Calculated properties

We ran HSE06 hybrid DFT on WMoSi4C6 (space group No. 156) and found that its mean atomic volume is 11 Å3/atom.

We ran DFT (PBEsol) on NaSrAt3 (space group No. 194) (under an applied pressure of 3 GPa) and found that its wavenumber of the lowest-lying optical phonon at the Brillouin zone centre (negative if imaginary) is -71.02 cm⁻¹, its direction-averaged optical dielectric constant is 4.734, its polarization-averaged long-wavelength refractive index is 2.176 and its optical anisotropy Δn (n_e − n_o) is -0.130.

When Cs2AuAs (space group No. 63) (under biaxial strain of -1.5% in the (001) plane) is calculated with DFT-LDA (remark: doubtful: it relaxed to a cell whose proportions differ from the given one's by over 8%), the mean atomic volume is 31 Å3/atom.

When YGa3N4 (space group No. 160) is calculated with r2SCAN meta-GGA, the mean atomic volume is 13 Å3/atom.

When ZrTaC2 (space group No. 99) is calculated with r2SCAN meta-GGA, the formation enthalpy is -0.9 eV atom⁻¹.

When LiRhS2 (space group No. 164) is calculated with HSE06 hybrid DFT, the computed lowest direct band-gap energy E_dir is 2.241 eV.

When Ba4Cu2Sb3P (space group Cm) is calculated with r2SCAN meta-GGA, the volumetric mass density is 5.370 g/cm3, the nearest-neighbor distance averaged over all atoms is 2.838 Å, the cell length a is 15.55 Å, the cell length b is 6.664 Å, the c is 7.109 Å and the lattice parameter β (conventional cell) is 115.8 degrees.

When CrNi2Pd (space group No. 123) is calculated with MACE-MPA-0 (machine-learned potential), the formation enthalpy is 0.0 eV atom⁻¹.

We ran DFT (PBEsol) on InGaZnO4 (space group No. 160) and found that its wavenumber of the lowest-lying optical phonon at the Brillouin zone centre (negative if imaginary) is 86.69 cm⁻¹, its lattice thermal conductivity (κ_xx + κ_yy + κ_zz)/3 at 300 K is 20.73 W m-1 K-1, its in-plane (⊥ c) lattice thermal conductivity at 300 K is 22.89 W m-1 K-1, its κ_L,c(300 K) is 16.41 W m-1 K-1 and its Tr(κ_L)/3 at 300 K with zero isotopic mass variance is 21.14 W m-1 K-1.

We ran r2SCAN meta-GGA on CsInC2S6 (space group No. 148) (remark: doubtful) and found that its conduction-band effective mass is 0.73 m0.

We ran HSEsol on Be5STe4 (space group No. 160) (under biaxial strain of +1% in the (10-10) plane) and found that its computed bandgap energy is 2.2 eV.

We ran DFT-LDA on SnB2TiS6 (space group No. 148) (under biaxial strain of +0.5% in the (0001) plane) and found that its strain energy per atom is 0.282 meV atom⁻¹ and its mean in-plane normal stress in the tension-positive convention is 0.582 GPa.

When RbTl2TaO4 (space group No. 8) is calculated with HSE06 hybrid DFT, the average of the 4 shortest interatomic distances from the Rb site is 2.876 Å.

We ran r²SCAN+D3(BJ) on Ag2HfBr4Cl2 (space group No. 12) (remark: doubtful) and found that its hole eff. mass (directional harmonic avg.) is 1.226 m0.

When Ca2Pd3Si (space group No. 166) (under biaxial strain of -1% in the (11-20) plane) is calculated with optPBE-vdW, the mean atomic volume is 18 Å3/atom.

We ran r2SCAN meta-GGA on Ca2In2I3Cl3 (space group Cm) and found that its direction-averaged optical dielectric constant is 4.053 and its polarization-averaged long-wavelength refractive index is 2.013.